Computed values

## p(2×1)-O/Mo(110) (0.5 ML, threefold hollow), As atom (in AsH; bonded to H, and to 3 Mo of the surface) of reacted AsH3 (split into AsH (on Mo) and 2 × H (on Mo)), areal coverage of 0.89 per square nanometer
PBEsol ΔSCF on r2SCAN+rVV10 geometries results
remark: not checked against measurements; other products may be lower
core-level As 3d5/2 binding-energy shift (relative to As bonded to 3 H in gaseous AsH3, after adding the adsorbate-free surface's work function): -3.27 eV

## LiSr2Ge3 (space group Pnnm), r2SCAN structure, axes c < a < b
PBEsol results
ballistic conductance per area (across the (001) plane): 0.271 ×10¹⁵ S/m²
ballistic conductance per area (across the (100) plane): 0.110 ×10¹⁵ S/m²
ballistic conductance per area (across the (010) plane): 0.0327 ×10¹⁵ S/m²
ballistic conductance per area (across the (110) plane): 0.0827 ×10¹⁵ S/m²
ballistic conductance per area (across the (101) plane): 0.255 ×10¹⁵ S/m²
ballistic conductance per area (across the (011) plane): 0.253 ×10¹⁵ S/m²

## Pd4Sc5Si6 (space group Immm), r2SCAN-optimized geometry with lattice parameters a < b < c
LAK results
ballistic conductance per area (across the (111) plane): 0.256 ×10¹⁵ S/m²

## F occupying the oxygen site in underdense a-InGaZnO4 (ρ = 5.53 g cm⁻³), fourfold-coordinated O site, originally 1.82 Å from Zn, 1.90 Å from Ga, 2.21 and 2.49 Å from two In, Fermi level at the bottom of the conduction band, ½F2 and ½O2 as references
HSE06 (relaxed in HSE06) results
remark: a learned potential made the glass; not checked against measurements; one site in one model; includes a lasting rearrangement of the glass
formation energy (charge -1): 0.78 eV

## Σ67 (337)[1-10] symmetric tilt grain boundary in diamond-cubic Si
PBEsol results
remark: not checked against measurements; a lower structure may exist; may depend on the cell's size
work of separation: 2.40 J/m²

## N adsorbed on the Al/Ni-terminated (110) surface of NiAl with 10.7 preadsorbed O atoms per nm², cell cross-section 0.94 nm^2
RPBE//rev-vdW-DF2 results
remark: the same calculation in rev-vdW-DF2 missed its lab check on clean surfaces; the surface itself rearranges
formation energy (against NH3(g) and H2(g)): 0.87 eV
change in adsorption energy from the clean surface (positive if weaker): -0.06 eV

## gas-phase bond fission of PdCl2 yielding PdCl + Cl
B2GP-PLYP-D3(BJ)//ωB97X-D3(BJ) results
remark: not checked against measurements
bond dissociation energy at 0 K: 2.11 eV

## monoclinic HfO2 (space group P2_1/c), cadmium substitutional on hafnium, total magnetization (μB): 1 for q = -1, 0 for q = -2
r²SCAN results
remark: one charge is never the lowest (negative U)
mass-weighted displacement ΔQ between the charge states (-1/-2): 2.45 amu^½ Å
largest displacement of an atom between the charge states (-1/-2): 0.18 Å

## O vacancy in the vicinity of the a-In2O3/a-HfO2 interface, 0.6 Å into the amorphous In2O3 from interface 1, total charge +1, reaction: H in the O vacancy → the vacancy + H on a nearby anion
HISS results
remark: one path at one site in one model; an end point may not be fully relaxed; the products have a lower arrangement; not checked against measurements
reverse barrier: 1.40 eV
reaction energy (final less initial state): 0.00 eV

## the gas-phase dissociative ionization e⁻ + CH2FCF2 → C2HF3⁺ + H + 2 e⁻, parent molecule: 1,1,2-trifluoroethyl radical
r2SCAN-D4//ωB97X-D3(BJ) results
remark: not checked against measurements
thermochemical threshold energy at 0 K: 11.62 eV

## diffusion of Cr along the Σ9 (221)[1-10] symmetric tilt grain boundary of fcc Au
r²SCAN results
remark: this method missed its lab check; may depend on the cell's width
activation energy in the easiest direction minus the bulk's: -0.25 eV
activation energy in the easiest direction minus the bulk's, plus the segregation energy: -0.25 eV

## Au_5 cluster on a 1T-HfS2 monolayer, most stable 3D or vertical isomer
r2SCAN+rVV10 results
shortest Au-Au distance within the cluster: 2.61 Å
shortest distance to a surface S atom: 2.31 Å
net Bader charge on the cluster: 0.25 e
net Hirshfeld spin moment on the cluster: 0.0 μB
adhesion energy against the free cluster frozen in this shape (positive if bound): 3.02 eV

## a-In-Zn-O (cation ratio In:Zn = 1:1), O vacancy (charge +1; the missing O was bonded to 1 In and 3 Zn; nearest metals In at 1.7 Å, Zn at 2.2 Å, Zn at 2.4 Å, Zn at 2.9 Å and Zn at 3.3 Å)
LAK on r2SCAN geometries results
remark: not checked against measurements; a learned potential made the glass; it may ionize in a larger cell; this form is never the stable one in HSE06
standard deviation of the whole ESR pattern from In, Ga and H hyperfine splittings: 374.2 mT
standard deviation of the whole ESR pattern from In, Ga and H hyperfine splittings (without the nucleus that adds most): 7.8 mT
participation ratio of the spin (as a share of a cell of about 160 atoms): 0.051

## ZrSi2 (space group Cmcm), Zr excess of 0.2 at.%
RPBE + transition-state theory with r2SCAN vibrations results
remark: the same calculation in r2SCAN missed its lab check on diffusion in compounds; a lower path may exist
Arrhenius activation energy at 300 °C of the net-transport (not tracer) diffusivity of whole formula units (along c): 1.78 eV
log10 of the net-transport (not tracer) diffusivity of whole formula units in cm²/s at 100 °C (along c): -31.5
log10 of the net-transport (not tracer) diffusivity of whole formula units in cm²/s at 300 °C (along c): -23.2
log10 of the net-transport (not tracer) diffusivity of whole formula units in cm²/s at 400 °C (along c): -20.9

## one Ge atom filling a single Al vacancy 2.1 Å beneath the Al/Ru-terminated (110) facet of RuAl
r2SCAN+rVV10 on rescaled rev-vdW-DF2 geometries results
remark: the same calculation in rev-vdW-DF2 missed its lab check on pure metals; the slab may have a lower magnetic state
substitution energy (Ge taken from solid Ge, Al returned to solid Al): 0.52 eV
segregation energy (from the like site 4.2 Å deep, negative if this site is favored): 0.05 eV

## reaction cyclo[C(C(C)(CH2))CHCHC(CO)CHCH]* → cyclo[C(C(C)(CH2))CHCHCCHCH]* + CO* on Ru(10-11)
harmonic transition-state theory on RPBE//rev-vdW-DF2 results
log10 of the forward rate constant in s⁻¹ (200 °C): 8.0
log10 of the forward rate constant in s⁻¹ (300 °C): 9.2
log10 of the forward rate constant in s⁻¹ (400 °C): 10.0
log10 of the backward rate constant in s⁻¹ (300 °C, per site at unit coverages): 6.0

## SiHCl3* → SiCl3* + H* on the Si-terminated NiSi2(111) surface
RPBE//rev-vdW-DF2 results
energy of the transition state relative to the gas-phase reactant: 0.90 eV

## amorphous indium gallium zinc oxide with an atomic ratio of In:Ga:Zn = 1:4:1, Zn atom (neighbours O at 1.91, 1.99 and 2.03 Å; H at 1.72 Å; nearest metal Ga at 3.12 Å; 1.72 Å from the defect) at an O vacancy holding one H (charge +1; as H on metal; the missing O was bonded to 1 In and 2 Ga; nearest metals Zn at 2.0 Å, In at 2.3 Å, Ga at 2.7 Å, Ga at 3.1 Å and Ga at 3.4 Å)
r²SCAN results
remark: such values missed their lab check; a learned potential made the glass; includes a lasting rearrangement of the glass; the sign means little, as η is near 1
quadrupole coupling C_Q of ⁶⁷Zn: -15.4 MHz
field-gradient asymmetry η: 0.91

## Si-terminated IrSi(011) slab (axes b < a < c) carrying adsorbed SiH3I
detailed balance with unit sticking on optB88-vdW//rev-vdW-DF2 results
remark: the same calculation in rev-vdW-DF2 missed its lab check on binding energies; some starts fell apart, so it may be short-lived
log10 of the desorption rate constant in s⁻¹ (200 °C): 9.9
log10 of the desorption rate constant in s⁻¹ (300 °C): 10.8
log10 of the desorption rate constant in s⁻¹ (400 °C): 11.5

## SiO2 with an amorphous structure, reaction Si-O + HBr → Si-Br + H-O of one molecule with one Si-O bond, local geometry of one site selected for a low transition state: Si–O 1.63 Å, Si–O–Si 122°, 4 O nearest neighbours at the attacked Si, 2 Si at the leaving O
PBE0-D3(BJ) on r2SCAN+rVV10 geometries results
remark: barely checked against measurements; a learned potential made the glass; probably about 0.2 eV too low, to judge by coupled cluster on molecules
transition-state energy (relative to the free gas and the empty glass): 0.69 eV
activation barrier (from the molecule's lowest state beside the bond): 1.22 eV

## ZrO2 (space group P4_2/nmc), cobalt interstitial
HSE06 results
remark: a lower state may be missing; a further charge may be stable; the carriers may be the host's own; a charge may not be stable; this method missed its lab check
highest stable charge: 7 e

## an isolated pair of neutral Ga and Mo atoms, lowest electronic state found, the interaction energy over the bare nuclei's repulsion
scalar-relativistic r2SCAN results
remark: not checked against measurements
screening function (1.3 Å apart): 0.00270
screening function (1.4 Å apart): 0.00187
screening function (1.5 Å apart): 0.00127
screening function (1.6 Å apart): 0.000852
screening function (1.8 Å apart): 0.000349
screening function (2 Å apart): 7.36e-05

## gas-phase reaction MnCp(CO)2(CNMe) → MnCp(CO)(CNMe) + CO, CNMe: methyl isocyanide
a collision-limit estimate on ωB97M(2)//PBE0-D3(BJ) results
remark: not checked against measurements; far from the other functionals
log10 of an upper bound on the high-pressure rate constant in s⁻¹ (200 °C): -13.6
log10 of an upper bound on the high-pressure rate constant in s⁻¹ (300 °C): -7.8
log10 of an upper bound on the high-pressure rate constant in s⁻¹ (400 °C): -3.7

## Ir (space group Fm-3m), antimony substitutional
LAK + defect scattering theory results
residual resistivity in the dilute limit: 4.34 μΩ cm per at.%

## gas-phase reaction SnH2(OMe2) → SnH2 + Me2O
ωB97M-V//PBE0-D3(BJ) results
remark: not checked against measurements
bond dissociation enthalpy at 298 K: 64.6 kJ/mol
Gibbs energy of reaction at 298 K and 1 bar: 26 kJ/mol
Gibbs energy of reaction at 500 K and 1 bar: -1 kJ/mol
Gibbs energy of reaction at 700 K and 1 bar: -27 kJ/mol

## elementary step OCH(O)NCHO* + * → OCHNCHO* + O* on Cu(111)
r2SCAN+rVV10//rev-vdW-DF2 results
remark: not checked against measurements
reaction energy (each species adsorbed separately): -0.49 eV

## third intermediate in the aqueous cleavage of the Si-N bond of Si(NH2)2(OH)-N(SiH3)2 (a cluster model of silicon nitride) by HF with H3O⁺, 3 further explicit waters, etchant at 1 mol/L, its parts already together, associative path; at this point: adduct
B3LYP-D4/C-PCM results
Si-N distance (bond to the leaving group): 1.795 Å
Si-F distance (new bond): 1.698 Å
angle between the new bond and the bond to the leaving group: 94 degrees

## gaseous GeCl3(NEtMe)⁻, doublet, anion of: trichloro(ethylmethylamino)germane
ωB97X-D3(BJ) results
largest Cl-Ge-N angle: 103 degrees

## ligand exchange [Ca(H2O)8]²⁺ + C6H4O2²⁻ ⇄ [Ca(C6H4O2)(H2O)6]⁰ + 2 H2O in aqueous medium, ligand, in any protonation state: catecholate
ωB97M-V/SMD//B3LYP-D4 with 12 explicit outer waters results
remark: this method missed its lab check; the method's mean absolute error on like measurements is 1.8 log units
log10 of the binding constant at 25 °C: 6.8
standard Gibbs energy of reaction at 25 °C: -38.9 kJ/mol

## AlBrI3* → AlI3* + Br* on the Al-terminated Al3Ta(110) surface
RPBE//rev-vdW-DF2 results
remark: this method puts whole depositions too far uphill; a bond is so stretched that an adsorbate may be little more than its pieces
reaction energy (each species adsorbed separately): -0.85 eV

## [WO(C3H4O3)(OH)2(H2O)](aq), distorted octahedral, singlet, ligand bound by 1 alcohol O and 1 carboxyl O; ligand, in any protonation state: L-lactate
ωB97M-V/SMD//B3LYP-D4 with no outer waters results
Wiberg bond order from W to the ligand's alcohol O: 0.83
Wiberg bond order from W to the ligand's carboxyl O: 0.51
Wiberg bond order from W to oxo: 1.80
lowest Wiberg bond order from W to hydroxide: 0.89
highest Wiberg bond order from W to hydroxide: 0.91
Wiberg bond order from W to water: 0.19

## Ir + Bi system (two neutral atoms in free space), in the lowest electronic state located
scalar-relativistic r2SCAN results
energy of the next electron configuration found above the lowest (1.2 Å apart): 0.92 eV
energy of the next electron configuration found above the lowest (1.3 Å apart): 0.75 eV
energy of the next electron configuration found above the lowest (1.4 Å apart): 0.56 eV
energy of the next electron configuration found above the lowest (1.5 Å apart): 0.41 eV
energy of the next electron configuration found above the lowest (2 Å apart): 0.68 eV
energy of the next electron configuration found above the lowest (2.2 Å apart): 0.18 eV